Task: estimate the optB88-vdW//rev-vdW-DF2 result for CCC on the (211) surface of iridium (remark: the same calculation in rev-vdW-DF2 missed its lab check).
Answer: ΔEf [CH4(g)/H2(g) reference] 4.64 eV

Q: What does r2SCAN+rVV10//rev-vdW-DF2 give for the surface reaction COH_ads → OH_ads + C_ads at the Al/Rh-terminated (110) surface of RhAl (remark: not checked against measurements)?
A: The reaction energy with each species adsorbed separately is 0.23 eV.

Task: estimate the ωB97X-D3(BJ) result for gaseous Ti(C5Me5)⁺ (triplet, cation of: (pentamethylcyclopentadienyl)titanium).
Answer: Ti partial atomic charge (Hirshfeld) 0.73 e, Hirshfeld charge on the pentamethylcyclopentadienyl ligand 0.27 e, Hirshfeld spin population on the Ti atom 1.87 and Hirshfeld spin population on the pentamethylcyclopentadienyl ligand 0.13

Q: What does r2SCAN give for a Ga atom (neighbours O at 1.80, 1.85 and 1.87 Å; H at 1.61 Å; nearest metal In at 3.02 Å; 1.61 Å from the defect) at an O vacancy holding two H (charge 0; as two H on metals; the missing O was bonded to 1 In and 2 Ga; nearest metals Ga at 1.8 Å, In at 2.2 Å, Ga at 2.5 Å, Ga at 2.9 Å and Ga at 3.5 Å) in In-Ga-O in the amorphous phase (In:Ga at. ratio 3:1) (remark: such values missed their lab check; a learned potential made the glass)?
A: The quadrupole interaction constant C_Q of the ⁷¹Ga nucleus is 13.9 MHz and the quadrupole asymmetry parameter η is 0.61.

Q: What does HSE06 give for a-Al2O3/a-In3GaZn2O8 interface with a nearby oxygen vacancy (2.6 Å into the amorphous In3GaZn2O8 from interface 1, total charge +1, reaction: H in the O vacancy → the vacancy + H on a nearby anion) (remark: one path at one site in one model; an end point may not be fully relaxed; more than one step, with one saddle converged; not checked against measurements)?
A: The forward energy barrier is 1.37 eV.

Q: What does HSE06 (partly with r2SCAN force constants) + T-matrix and Boltzmann transport give for Sb_Ga in α-Ga2O3 (neutral, 1e20 defects/cm³) (remark: the same calculation in r2SCAN missed its lab check)?
A: The lattice thermal conductivity perpendicular to the c axis at 300 K is 12.3 W/m-K and the κph(300 K) along c is 13.1 W/m-K.

Task: estimate the rev-vdW-DF2//r2SCAN+rVV10 result for tetraisopropoxohafnium adsorbed on a full inhibitor layer of bis(dimethylamino)dimethylsilane (bound by SiMe2(NMe2)2 + H* → SiC4H12N* + C2H7N; 2.1 per nm²), less one molecule per cell, on a-SiO2 with an OH site density of 4.1 sites/nm² (1.45 nm² cell) (remark: not checked against measurements; crowded by its periodic images; one patch of a glass that a learned potential made; the reference layer relaxed to a lower form; the slab has a lower form).
Answer: molecular adsorption energy (negative if bound) -1.08 eV

Q: What does PBEsol give for layered hexagonal (held flat) GaN with Y on 16.7% of the cation sites (clamped to the wurtzite phase's (0001) plane at +3% biaxial strain, one quasi-random Ga40Y8N48 cell) (remark: not checked against measurements)?
A: The a lattice parameter is 3.386 Å and the lattice constant c is 4.816 Å.

Task: estimate the ωB97M-V/SMD//B3LYP-D4 with no outer waters result for [RuF(OH)2(H2O)3] in water (octahedral, doublet).
Answer: intrinsic atomic orbital (IAO) charge of the Ru atom 1.36 e, F ligand charge (IAO) -0.75 e, mean IAO charge of the aqua ligands 0.17 e, mean partial charge per coordinated hydroxide in the intrinsic atomic orbital basis -0.57 e, most positive H atomic charge (IAO) 0.437 e and electron spin population at the ruthenium centre 0.86

Task: estimate the r2SCAN result for interstitial H in amorphous Ga-Zn oxide (Ga:Zn = 2:1) (charge -1, as a hydroxyl whose O is bonded to Ga at 1.92 Å, Zn at 2.04 Å, Zn at 2.43 Å, with the next O 1.64 Å from H) (remark: a learned potential made the glass; this method's wavenumbers just missed their lab check).
Answer: calculated harmonic O-H stretch frequency 3154 1/cm, O-H bond length 0.992 Å and H Bader charge 0.61 e

Task: estimate the r2SCAN+rVV10 result for polar orthorhombic (Pca21) HfO2 with N on 3.12% of the anion sites and F on 3.12% of the anion sites (stress-free, Hf32O60N2F2 cell).
Answer: effective coordination number of Hf 6.8, average bond length lav of Hf 2.134 Å, effective coordination number of N 4.0, average bond length lav of N 2.117 Å, effective coordination number of O 3.4 and average bond length lav of O 2.131 Å

Task: estimate the CCSD(T)//PBE0-D3(BJ) result for the gas-phase reaction SiEt(NMe2)3 → SiEt(NMe2)2 + NMe2 (remark: not checked against measurements).
Answer: bond dissociation enthalpy, ΔH_298 409.1 kJ/mol

Task: estimate the ωB97M-V/SMD//B3LYP-D4 with 12 explicit outer waters result for the ionization equilibrium [Ge(OH)4] + H2O ⇌ H⁺ + [Ge(OH)5]⁻ in water (remark: this method missed its lab check; the method's mean absolute error on like measurements is 1.6 log units).
Answer: acid dissociation constant (pKa) at 25 °C 8.2 and ΔrG° at 25 °C 46.5 kJ/mol

Q: What does transition-state theory on r2SCAN+rVV10 give for MoCl5 adsorbed on bare Ta(110) (1.23 nm² cell) (remark: a lower, reacted state exists)?
A: The molecular desorption activation energy from the local Arrhenius slope at 250 °C is 8.77 eV, the log10 of the pre-exponential factor for molecular desorption in s⁻¹ at 250 °C is 18.9, the decadic logarithm of the molecular desorption rate constant in s⁻¹ at 150 °C is -85.5, the decadic logarithm of the molecular desorption rate constant in s⁻¹ at 250 °C is -65.5, the decadic logarithm of the molecular desorption rate constant in s⁻¹ at 350 °C is -52.0 and the decadic logarithm of the molecular desorption rate constant in s⁻¹ at 450 °C is -42.2.

Task: estimate the B2GP-PLYP-D3(BJ)//ωB97X-D3(BJ) result for the gas-phase dissociative ionization e⁻ + SiCl2(OtBu) → SiCl(OtBu) + Cl⁺ + 2 e⁻ (remark: not checked against measurements).
Answer: 0 K thermochemical limit for the reaction 15.62 eV

Q: What does ωB97X-D3(BJ) give for TS(OsO4 + SiH4 → OsO2(SiH3O)(OH), gas-phase addition) (singlet path)?
A: The imaginary-mode wavenumber (magnitude) is 891 1/cm, the Os–Si bond length (additional bond between the reactants) is 3.52 Å, the bond order (Mayer) of the additional Os···Si bonding interaction between the reactants is 0.14 and the sum of Hirshfeld atomic charges Σq over the fragment from reactant 1 is -0.05 e.